Computed values

At the G₀W₀@r2SCAN + r2SCAN relaxation energies level, interstitial O in β-Si3N4 (space group P63/m) (remark: a lower state may be missing; the host's gap may be too narrow; not converged with the cell's size; not checked against measurements) shows an acceptor level (0/−) above Ev of 3.00 eV and a double acceptor level (−/2−) above Ev of 2.91 eV.
According to HISS, gold in an interstitial position in monoclinic HfO₂ (space group P2₁/c) (net spin moment: 1 μB for charge 0, 0 μB for charge -1) (remark: one charge is never the lowest (negative U); this method missed its lab check) has an acceptor level (0/−) above Ev of 4.24 eV and an acceptor level (0/−) below Ec of 2.33 eV.
At the r2SCAN+rVV10 on r2SCAN geometries level, molybdenum interstitial in amorphous AlN (averaged over cells with only the lowest-energy site of each counted) (remark: not checked against measurements; a learned potential made the glass) shows a transition level (4+/3+) above Ev of 0.15 eV, a triple donor level (3+/2+) above Ev of 0.69 eV, a double donor level (2+/+) above Ev of 0.98 eV and a donor level (+/0) above Ev of 1.59 eV.
At the G₀W₀@r2SCAN + r2SCAN+rVV10 relaxation energies level, gallium incorporated on the tungsten sublattice in 2H-WS₂ (space group P6₃/mmc) (remark: a lower state may be missing; a doubtful quasiparticle; not converged with the cell's size; not checked against measurements) shows an acceptor level (0/−) above Ev of 0.56 eV.
At the DD-PBE0 on r2SCAN geometries level, cobalt interstitial in amorphous Si₂N₂O (averaged over cells with only the lowest-energy site of each counted) (remark: not checked against measurements; a learned potential made the glass; the guest binds to a flaw of the glass in some cells) shows a double donor level (2+/+) above Ev of 2.08 eV.
According to G₀W₀@r2SCAN + r2SCAN relaxation energies, phosphorus incorporated on the oxygen sublattice in hafnon (HfSiO₄) (remark: the host's gap may be too narrow; not converged with the cell's size; not checked against measurements) has a donor level (+/0) above Ev of 3.85 eV and an acceptor level (0/−) above Ev of 4.51 eV.
According to HSE06, tin incorporated on the aluminum sublattice in ordered In₀.₁₂₅Al₀.₈₇₅N (space group Cm) (ordered alloy, Wyckoff position 2a, coordinated by 4 N at an average distance of 1.91 Å) (remark: a lower state may be missing; the host's gap may be too narrow; this method missed its lab check) has a transition level (+/−) above Ev of 4.03 eV and a transition level (+/−) below Ec of 0.52 eV.
According to r2SCAN with HSE06 band edges + a hydrogenic model with r2SCAN's band mass, interstitial As in WO3 (space group P21/c) (remark: a lower state may be missing; the host's gap is unsure) has a triple donor level (3+/2+) above Ev of 3.00 eV, a triple donor level (3+/2+) below Ec of 0.11 eV, a double donor level (2+/+) above Ev of 3.05 eV, a double donor level (2+/+) below Ec of 0.05 eV, a donor level (+/0) above Ev of 3.09 eV and a donor level (+/0) below Ec of 0.01 eV.
At the r²SCAN level, iridium interstitial in amorphous Si₃N₄ (averaged over cells with only the lowest-energy site of each counted) (remark: not checked against measurements; a learned potential made the glass; the guest binds to a flaw of the glass in some cells; charge or spin leaves the guest in some cells; an electronic state is unsure; inside a band) shows a triple donor level (3+/2+) above Ev of -0.03 eV.
In the lab, SiC (phase not stated) shows a defect level above the valence band of 0.42 eV (for Be, Hall mobility, acceptor, one of two levels of double acceptor, simplified analysis, Hall measurements). According to r²SCAN, beryllium incorporated on the carbon sublattice in 4H-SiC (space group P6₃mc) (C_k site, net magnetic moment 1 μB when the charge is -1 and 0 μB when it is -2) (remark: the same atoms are lower as another defect; this method missed its lab check) has a double acceptor level (−/2−) above Ev of 1.91 eV and a double acceptor level (−/2−) below Ec of 0.70 eV.
At the DD-r2SCAN level, a chlorine substitutional in Si (lowest-energy configuration for each charge state) (remark: the spin is unsure) shows a double donor level (2+/+) above Ev of 0.08 eV, a ∂(ε(+2/+1) − E_VBM)/∂P of -2 meV/GPa and a rate of change with pressure of EC − ET for the (+2/+1) level of -15 meV/GPa.
According to HSE06, K adsorbed on free-standing single-layer 2H-WSe₂ (remark: a shallow level, mostly set by the cell's size; depends on the cell's size; such values missed their lab check) has a donor level (+/0) above Ev of 1.66 eV, a donor level (+/0) below Ec of 0.42 eV and an ε(+1/0) vs. vacuum of -3.82 eV.
At the HSE06 level, Pb on Ga's site in beta-Ga2O3 (space group C2/m) (on the 4i site with 6 O neighbours at a mean 2.00 Å) (remark: spin-orbit coupling matters here, and is left out; the host's gap may be too narrow; this method missed its lab check) shows a transition level (+/−) above Ev of 3.41 eV and a transition level (+/−) below Ec of 0.82 eV.
According to HSE06 on r2SCAN geometries, an extra Cu atom in amorphous Ge2As3Se5 (mean over cells' lowest sites) (remark: not checked against measurements; a learned potential made the glass; the guest binds to a flaw of the glass in some cells) has a transition level (+/−) above Ev of 1.12 eV.
According to r²SCAN, an interstitial metal atom, Cu, in organosilicate low-k dielectric (SiCOH) with [CH3]/[Si] = 2/3 (averaged over cells with only the lowest-energy site of each counted) (remark: not checked against measurements; the glass is a bond-switching model) has a transition level (+/−) above Ev of 4.09 eV.
According to HSE06, iron in an interstitial position in ordered Ga₀.₁₂₅Al₀.₈₇₅N (space group Cm) (alloy with ordered site occupancies) (remark: a lower state may be missing; less sure for a partly filled d or f shell; a charge may not be stable; the host's gap may be too narrow; this method missed its lab check) has a triple donor level (3+/2+) above Ev of 0.23 eV, a triple donor level (3+/2+) below Ec of 5.00 eV, a transition level (0/2−) above Ev of 5.19 eV and a transition level (0/2−) below Ec of 0.04 eV.
At the r2SCAN+rVV10 with HSE06 band edges level, zinc incorporated on the hafnium sublattice in CdI2-type HfS₂ shows a transition level (0/2−) above Ev of 0.48 eV and a transition level (0/2−) below Ec of 1.37 eV.
At the r2SCAN+rVV10 level, Mo on S's site in free-standing monolayer MoS2 (2H) under 2% biaxial tension (remark: such values missed their lab check) shows a donor level (+/0) above Ev of 0.12 eV, a donor level (+/0) below Ec of 1.17 eV, an ε(+1/0) vs. vacuum of -5.89 eV, an acceptor level (0/−) above Ev of 1.11 eV, an acceptor level (0/−) below Ec of 0.19 eV and an ε(0/-1) vs. vacuum of -4.91 eV.
At the r²SCAN level, an extra Sn atom in amorphous sp²-bonded BN (averaged over cells with only the lowest-energy site of each counted) (remark: not checked against measurements; the glass is a bond-switching model; the guest binds to a flaw of the glass in some cells; an electronic state is unsure; charge or spin leaves the guest in some cells) shows a donor level (+/0) above Ev of 1.20 eV.
According to PBEsol on r2SCAN geometries, an interstitial metal atom, Na, in organosilicate low-k dielectric (SiCOH) with [CH3]/[Si] = 2/3 (averaged over cells with only the lowest-energy site of each counted) (remark: not checked against measurements; the glass is a bond-switching model; charge or spin leaves the guest in some cells) has a donor level (+/0) above Ev of 5.01 eV.
According to G₀W₀@r2SCAN + r2SCAN relaxation energies, arsenic incorporated on the oxygen sublattice in YAG (Y₃Al₅O₁₂) (remark: an unsure finite-size correction; the host's gap may be too narrow; not converged with the cell's size; not checked against measurements) has a transition level (3+/+) above Ev of 3.47 eV.
According to HSE06, hydrogen incorporated on the nitrogen sublattice in zinc-blende BN (remark: the host's gap may be too narrow) has a double donor level (2+/+) above Ev of 3.13 eV, a double donor level (2+/+) below Ec of 2.66 eV, a donor level (+/0) above Ev of 3.41 eV, a donor level (+/0) below Ec of 2.38 eV, a transition level (0/2−) above Ev of 3.96 eV and a transition level (0/2−) below Ec of 1.83 eV.
At the DD-r2SCAN level, manganese incorporated on the lanthanum sublattice in hexagonal La₂O₃ (space group P-3m1) (net spin moment: 4 μB for charge 0, 5 μB for charge -1) shows an acceptor level (0/−) above Ev of 2.60 eV and an acceptor level (0/−) below Ec of 3.44 eV.
At the DD-RSH-CAM level, Li on Al's site in wurtzite AlN (space group P63mc) shows a transition level (4+/0) above Ev of 0.80 eV, a transition level (4+/0) below Ec of 5.60 eV, an acceptor level (0/−) above Ev of 1.78 eV, an acceptor level (0/−) below Ec of 4.62 eV, a double acceptor level (−/2−) above Ev of 2.51 eV and a double acceptor level (−/2−) below Ec of 3.88 eV.
According to dielectric-dependent range-separated hybrid r2SCAN, a single O atom adsorbed on free-standing puckered GeS monolayer (remark: the defect holds the carrier little better than the perfect sheet does; the same atoms are lower as another defect; an unsure charge correction; a charge is only barely stable; such values missed their lab check) has a transition level (2+/0) above Ev of 0.14 eV, a transition level (2+/0) below Ec of 3.32 eV and an ε(+2/0) vs. vacuum of -6.00 eV.
At the r2SCAN with HSE06 band edges + a polaron self-interaction correction level, aluminum incorporated on the yttrium sublattice in cubic Y₂O₃ (Wyckoff 8a site, 6-fold coordinated by O, mean neighbour distance 2.28 Å) (remark: the host's gap may be too narrow; the carriers probably lie mostly on the host's atoms) shows a donor level (+/0) above Ev of 1.07 eV and a donor level (+/0) below Ec of 4.58 eV.
At the r2SCAN with HSE06 band edges level, phosphorus incorporated on the oxygen sublattice in ceria (CeO₂) (space group Fm-3m) (remark: a charge may not be stable; r2SCAN misplaces the host's 4f levels; an unsure finite-size correction; the host's gap may be too narrow; this method missed its lab check) shows a transition level (7+/5+) above Ev of 2.51 eV, a transition level (7+/5+) below Ec of 1.12 eV, a transition level (5+/3+) above Ev of 2.81 eV and a transition level (5+/3+) below Ec of 0.81 eV.
According to r2SCAN with HSE06 band edges, germanium incorporated on the zirconium sublattice in ordered Hf₀.₅Zr₀.₅O₂ (space group P-1) (alloy with ordered site occupancies) (remark: the host's gap may be too narrow; the carriers probably lie mostly on the host's atoms) has a transition level (0/2−) above Ev of 3.69 eV and a transition level (0/2−) below Ec of 1.68 eV.
At the HSE06 level, Mo on Sc's site in cubic Sc2O3 (space group Ia-3) (on the 8a site with 6 O neighbours at a mean 2.12 Å) (remark: less sure for a partly filled d or f shell; the host's gap may be too narrow) shows an acceptor level (0/−) above Ev of 5.49 eV and an acceptor level (0/−) below Ec of 0.22 eV.
As measured, GaN (P63mc) has a defect level below the conduction band of 0.58 eV (for Fe, acceptor, Ga site, trap E3, DLTS activation energy) and a defect level below the conduction band of 0.58 eV (for Fe, acceptor, Ga site, electron trap E3, DLTS). At the r²SCAN level, iron incorporated on the gallium sublattice in GaN (net spin moment: 5 μB for charge 0, 4 μB for charge -1) (remark: one charge would lose its carrier to a band; this level is far from its measurements; this method missed its lab check) shows an acceptor level (0/−) above Ev of 2.48 eV and an acceptor level (0/−) below Ec of -0.11 eV.
At the HSE06 level, N on O's site in amorphous InGaZnO4 of low density (5.24 g/cm³) (at an O site originally bonded to Ga at 1.82 Å, Ga at 1.89 Å, Zn at 2.03 Å) (remark: a learned potential made the glass; not checked against measurements, and a related check on crystals missed; one site in one model) shows a transition level (+/−) above Ev of 1.20 eV.
At the DD-r2SCAN level, carbon incorporated on the silicon sublattice paired with copper in an interstitial position in α-quartz SiO₂ (lowest-energy configuration for each charge state) (remark: not checked against measurements) shows a donor level (+/0) above Ev of 6.55 eV, a ∂(ε(+1/0) − E_VBM)/∂P of 333 meV/GPa and a rate of change with pressure of EC − ET for the (+1/0) level of -204 meV/GPa.